Simulation summary

HSE06 predicts that K2CuTaSe4 (space group Fddd) has a computed minimum vertical gap between the valence and conduction bands of 2.62 eV.